Calculated properties

gas-phase reaction BBr3 → BBr2 + Br | r2SCAN-D4//PBE0-D3(BJ) (remark: not checked against measurements) | bond dissociation enthalpy at 298 K: 397.9 kJ/mol
clean (100)-oriented TiN surface, reaction MoCl5 → MoCl4* + Cl* at a full inhibitor layer of methanethiol (bound by MeSH → CH3S* + ½ H2; 6.2 per nm²), less one molecule per cell,, 1.78 nm² supercell | r2SCAN+rVV10 (remark: not checked against measurements; other bonds change too) | reaction energy (from the separated reactants to the adsorbed products): -2.60 eV
HI adsorption complex on clean W(110), adsorbed without dissociation, 0.88/nm² | vdW-DF2 (remark: at best metastable, as a reacted form is lower in r2SCAN+rVV10) | shortest bond from adsorbate I to surface W: 3.05 Å
F2 adsorbed on hydroxylated rutile SnO2(110), with 4.7 terminal OH and 4.7 bridging OH per nm², adsorbed without dissociation, 0.78/nm² | HSE06-D3//r2SCAN+rVV10 (remark: not checked against measurements; depends on the slab's thickness; at best metastable, as a reacted form is lower in r2SCAN+rVV10) | adsorption energy (negative if bound): 0.03 eV
VOCl3 + SiH4 → VO(SiH3)Cl2 + HCl (silylation, gas phase) | transition-state theory with Eckart tunneling on ωB97M-V//ωB97X-D3(BJ) (remark: not checked against measurements) | log10 of the rate constant in cm³ molecule⁻¹ s⁻¹ (100 °C, high-pressure limit): -34.7 | log10 of the rate constant in cm³ molecule⁻¹ s⁻¹ (200 °C, high-pressure limit): -30.0 | log10 of the rate constant in cm³ molecule⁻¹ s⁻¹ (300 °C, high-pressure limit): -26.9 | log10 of the rate constant in cm³ molecule⁻¹ s⁻¹ (400 °C, high-pressure limit): -24.7
a-MoO3 surface (4.1 OH nm⁻²) representing the native oxide of molybdenum, H2 adsorbed on a full inhibitor layer of (dimethylamino)trimethylsilane (bound by SiMe3(NMe2) + H* → SiC3H9* + C2H7N; 2.7 per nm²), at a gas pressure of 10 Pa, in a 1.46 nm² simulation cell | transition-state theory on r2SCAN+rVV10 (remark: this method missed its lab check on layers' densities and losses; one patch of a glass that a learned potential made) | log10 of the equilibrium fractional coverage by the intact molecule, ignoring reactions (250 °C): -9.3
amorphous In-Zn-O with In:Zn = 5:1, Zn atom (neighbours O at 1.94, 2.03 and 2.07 Å; H at 1.72 and 1.77 Å; nearest metal Zn at 2.82 Å; 1.72 Å from the defect) at an O vacancy holding two H (charge +1; as two H on metals; the missing O was bonded to 4 In and 1 Zn; nearest metals Zn at 1.9 Å, In at 2.4 Å, In at 2.6 Å, In at 2.8 Å and In at 2.8 Å) | LAK on r2SCAN geometries (remark: a learned potential made the glass; the structure isn't a minimum in HSE06; this form is never the stable one in HSE06) | net s spin on the atom (in its PAW sphere): -0.014 electrons | net p spin on the atom (in its PAW sphere): -0.009 electrons | net d spin on the atom (in its PAW sphere): 0.076 electrons
gas-phase ion-pair formation e⁻ + Ca(allyl) → Ca⁺ + allyl⁻ + e⁻ | B2GP-PLYP-D3(BJ)//ωB97X-D3(BJ) (remark: not checked against measurements) | thermochemical threshold energy at 0 K: 7.02 eV
amorphous In-Ga-Zn oxide (In:Ga:Zn = 4:2:3), Ga atom (with a share of the trapped electrons; neighbours O at 1.85, 1.96 and 1.98 Å; nearest metal Zn at 2.46 Å; 2.91 Å from the defect) at an O vacancy holding one H (charge -1; as H on metal; the missing O was bonded to 2 In and 1 Ga; nearest metals In at 1.9 Å, In at 2.1 Å, Ga at 2.9 Å, In at 3.1 Å and Ga at 3.2 Å) | DFT (r2SCAN) (remark: a learned potential made the glass; it may ionize in a larger cell; metals trap two of the electrons, and in HSE06 such forms are almost never as stable as charge +1; includes a lasting rearrangement of the glass) | gain of s electrons in the atom's sphere (relative to the same atom without the defect): 0.12
clean Ru(0001), reaction HfCp(OMe)3 → C8H13HfO3* + H* (by C-H scission; HfCp(OMe)3 = (cyclopentadienyl)trimethoxohafnium) at a full inhibitor layer of acetylacetone (enol) (bound by Hacac → C5H7O2* + ½ H2; 2.5 per nm²), less one molecule per cell,, 1.57 nm² supercell | optB88-vdW//r2SCAN+rVV10 (remark: not checked against measurements; other bonds change too) | reaction energy (from the separated reactants to the adsorbed products): -0.64 eV
beta-silicon nitride, Sn incorporated on the Si sublattice (SnSi), charge 0, atom: N with 3 Si at 1.75 to 1.76 Å, 3.0 Å from the defect | r2SCAN ΔSCF (remark: such values missed their lab check) | core-level N 1s binding-energy shift (relative to the same site in the perfect crystal): 0.24 eV | core-level N 1s binding-energy shift (relative to the mean over N's sites in the perfect crystal): 0.34 eV | initial-state part of the N 1s shift (relative to the same site in the perfect crystal): 0.34 eV | final-state (screening) part of the N 1s shift (relative to the same site in the perfect crystal): -0.10 eV
a 2-atom Mo cluster on α-cristobalite SiO2(101) with 4.9 F per nm², unreacted with the surface | DFT-PBEsol (remark: the same calculation in r2SCAN+rVV10 missed its lab check) | energy of the heaped or upright form less the flat-lying form: 0.08 eV
ferroelectric LiNbO3 (space group R3c), Ge on Nb's site | DFT (r2SCAN) | Bader charge of the Ge atom (defect charge +3): 2.53 e | Bader charge of the Ge atom (defect charge -1): 2.55 e
wurtzite AlN (space group P63mc), B on N's site, charge -2, no free-carrier scattering, 1e20 defects/cm³, averaged over directions | HSE06 (partly with r2SCAN force constants) + T-matrix and Boltzmann transport (remark: the same calculation in r2SCAN missed its lab check on dopants that give free carriers; the defect's scattering is probably a little low; the change in the bonds probably reaches beyond the atoms calculated) | lattice thermal conductivity at 300 K (with only the defect's force-constant change): 186 W/(m K)
AlCl3 adsorbed on bare anatase TiO2(101), coverage 0.86 per nm², intact | r2SCAN+rVV10 | deformation energy of the surface: 0.92 eV | deformation energy of the adsorbate: 0.92 eV | interaction energy of the deformed adsorbate and surface: -4.56 eV | nonlocal dispersion term of the adsorption energy: -0.40 eV | zero-point energy change on adsorption: 0.04 eV | highest harmonic wavenumber of the adsorbate: 766 cm-1
Pt(111), with a quarter layer of O in fcc hollows (2×2), band of the antisymmetric Pt-O stretch of O bonded to three Pt (8 modes per cell), cell area 1.1 nm² | DFT-PBEsol (remark: such values missed their lab check in r2SCAN+rVV10) | harmonic wavenumber (intensity-weighted mean): 416 cm-1
hydroxylated monoclinic HfO2(001), with 7.6 bridging OH per nm², O atom (in C5H7O2; bonded to C, and to Hf of the surface) of reacted acetylacetone (enol) (split into C5H7O2 (on Hf) and H (on O)), coverage 0.95 per nm² | r2SCAN ΔSCF on r2SCAN+rVV10 geometries (remark: its lab check passed, but had no case like this; other products may be lower) | core-level O 1s binding energy (from the vacuum level of the adsorbate-free surface, calibrated to one measured line): 536.41 eV | core-level O 1s binding-energy shift (relative to the substrate's own line): 1.11 eV | initial-state part of the O 1s shift (relative to the substrate's own line): 0.39 eV | final-state (screening) part of the O 1s shift (relative to the substrate's own line): 0.72 eV
theta-Al2O3 (space group C2/m), vacancy of O next to a vacancy of O, in its lowest form at each charge | hybrid DFT (HSE06) (remark: not checked against measurements) | relaxation volume (charge +2, Fermi level at the valence band top): 1.7 Å³ | relaxation volume (charge +2, Fermi level at the conduction band bottom): 16.2 Å³ | slope of the formation energy with tensile biaxial strain in the (001) plane (charge +2, Fermi level at the valence band top): 32 meV/% | slope of the formation energy with tensile strain under uniaxial stress along [100] (charge +2, Fermi level at the valence band top): -10 meV/%
free-standing puckered SnSe ML with Cl at one Se site | hybrid DFT (HSE06) | most stable charge with Fermi level in mid gap: 1 e | highest stable charge: 1 e | lowest stable charge: -1 e
nitrogen vacancy near the Si4O5N2/Si(001) interface, distance to interface 2 = 3.7 Å, in a-Si4O5N2, Si coordination number 3 | TASK (remark: one site in one model; a metastable level in HSE06; the same calculation in HSE06 missed its lab check) | transition level above valence band of Si (0/-1): 0.78 eV
HZO (HfZrO4) (space group P-1, #2), C incorporated on the Zr sublattice (CZr), alloy with ordered site occupancies | DFT (r2SCAN) | unpaired electrons (charge -2): 0.0
lanthanum- and cerium-doped Pca2_1 ZrO2 with the two dopants on 6.25% and 3.12% of the cation sites respectively and 1.56% of the O sites vacant for charge compensation, 0 GPa, Zr29La2CeO63 quasirandom supercell, single configuration | r2SCAN+rVV10 | mean Born effective charge of La: 4.31 e | mean Born effective charge of Zr: 5.37 e | mean Born effective charge of Ce: 5.48 e | mean Born effective charge of O: -2.70 e
CH2C(C)O* + O* → CHC(C)O* + OH* step on the (321) surface of Mo | harmonic transition-state theory on optB88-vdW//rev-vdW-DF2 (remark: the same calculation in rev-vdW-DF2 missed its lab check on barriers) | log10 of the forward rate constant in s⁻¹ (200 °C, per site at unit coverages): -1.0 | log10 of the forward rate constant in s⁻¹ (300 °C, per site at unit coverages): 1.4 | log10 of the forward rate constant in s⁻¹ (400 °C, per site at unit coverages): 3.1 | log10 of the backward rate constant in s⁻¹ (300 °C, per site at unit coverages): 4.5
the gas-phase dissociation CFBr2I → CBr2I + F | PBE0-D3(BJ)//ωB97X-D3(BJ) (remark: not checked against measurements) | bond dissociation energy at 0 K: 4.21 eV
Zr(NMe2)4 adsorbed on Si(110), with one H on each top Si atom, coverage 0.80 per nm², intact | r2SCAN+rVV10 | shortest nonbonded distance from adsorbate H to surface Si: 2.91 Å | largest change in Zr-N bond length on adsorption: 0.011 Å
wurtzite beryllia (space group P63mc, #186), interstitial Cl atom (Cl_i), most stable configuration on the diffusion path | hybrid DFT (HSE06) (remark: a rival form or path lies close; not checked against measurements) | relaxation volume (charge -1, Fermi level at the valence band top): 27.6 Å³ | relaxation volume (charge -1, Fermi level at the conduction band bottom): 19.6 Å³
Co(acac)2 adsorbed on Co/Si-terminated CoSi(100), acac: acetylacetonate | RPBE//rev-vdW-DF2 (remark: the same calculation in rev-vdW-DF2 missed its lab check) | adsorption energy (negative if bound): -0.23 eV | formation energy (against Co(s), CH4(g), H2O(g) and H2(g)): 12.83 eV
4H-silicon carbide, Ga incorporated on the Si sublattice (GaSi), 4H polytype, Si(h) site, q = -1, no phonon-carrier scattering, directionally averaged | HSE06 (partly with r2SCAN force constants) + T-matrix and Boltzmann transport (remark: the same calculation in r2SCAN missed its lab check on dopants that give free carriers; the defect's scattering is probably a little low; from a small supercell, whose images affect the defect strongly) | lattice thermal conductivity at 300 K (1e17 defects/cm³): 470 W/(m K) | lattice thermal conductivity at 300 K (1e18 defects/cm³): 456 W/(m K) | lattice thermal conductivity at 300 K (1e19 defects/cm³): 381 W/(m K) | lattice thermal conductivity at 300 K (1e20 defects/cm³): 226 W/(m K) | lattice thermal conductivity at 300 K (1e21 defects/cm³): 100 W/(m K)
[Fe(H2O)6]³⁺ + C6H5N3 ⇌ [Fe(C6H5N3)(H2O)5]³⁺ + H2O in water, ligand, in any protonation state: benzotriazole | ωB97M-V/SMD//B3LYP-D4 with no outer waters (remark: this method missed its lab check; the method's mean absolute error on like measurements is 8.1 log units) | log10 of the binding constant at 25 °C: 0.2 | standard Gibbs energy of reaction at 25 °C: -1.4 kJ/mol
isolated P⁰–Os⁰ atom pair, lowest electronic state found, relative to the separated-atom limit | scalar-relativistic LDA (remark: not checked against measurements) | interaction energy (0.6 Å apart): 871.9 eV | interaction energy (0.7 Å apart): 512.9 eV | interaction energy (0.8 Å apart): 312.2 eV
Rh2Si (space group Pnma, #62), (0 1 1) slab, outer planes as cut: Rh2/Rh2/Rh2/Si2 at depths of 0.0/0.4/1.3/1.4 Å, axes: 5.5 × 3.9 × 7.4 Å | RPBE//rev-vdW-DF2 (remark: not checked against measurements) | surface energy (at mid-range chemical potentials): 2.19 J/m²
interstitial Al atom in amorphous hydrogenated silicon carbonitride, a-SiCN:H, containing 39 at.% H, charge q = +1, average of all cells | DFT (r2SCAN) (remark: the glass is a bond-switching model) | Bader charge of Al (at the start of migration): 2.44 e | net spin moment (at the start of migration): 0 μB | distance from Al to its nearest atom (at the start of migration): 1.63 Å | strain energy of the glass (at the start of migration): 5.88 eV